DFT results

[GGA-PBEsol] orthorhombic AuSr2Zn3 (Fmmm): electronic DOS in a window of about ±0.4 eV centered on the Fermi energy = 0.612 states/eV per atom
[HSE] orthorhombic NY3Zn (Cmcm): electronic DOS in a window of about ±0.4 eV centered on the Fermi energy = 0.658 states/eV per atom
[WC] C15 Laves phase TaV2: electronic DOS in a window of about ±0.4 eV centered on the Fermi energy = 1.370 states/eV per atom
[GGA-PBEsol] monoclinic La2ScTe6Y3 (C2/m), bismuth dopant on an yttrium site (Bi_Y) (site 2 of 2), 16.7% Bi doping: electronic DOS in a window of about ±0.4 eV centered on the Fermi energy = 0.618 states/eV per atom
[HSE] trigonal C5MoNbW3 (P3m1), neutral molybdenum-site vacancy (V_Mo), 40-site supercell: electronic DOS in a window of about ±0.4 eV centered on the Fermi energy = 0.213 states/eV per atom
[r2SCAN-L] Hf4NbN4 (I4/m), neutral Nb vacancy, 36-atom cell: electronic DOS in a window of about ±0.4 eV centered on the Fermi energy = 0.302 states/eV per atom
[LDA] PtSeTe (P-3m1): electronic DOS in a window of about ±0.4 eV centered on the Fermi energy = 0.355 states/eV per atom
[GGA-PBEsol] rhombohedral GaRu2Sc4Sn (R-3m), aluminum dopant on a gallium site (Al_Ga), 1 of 4 replaced: electronic DOS in a window of about ±0.4 eV centered on the Fermi energy = 0.509 states/eV per atom